At the a hydrogen-like model (on r²SCAN's band mass) level, the point defect B_Si in 4H-SiC (remark: a hydrogen-like estimate) shows a defect's acceptor level, above the valence-band top of 0.16 eV and a defect's deepest level, from the nearer band edge of 0.16 eV.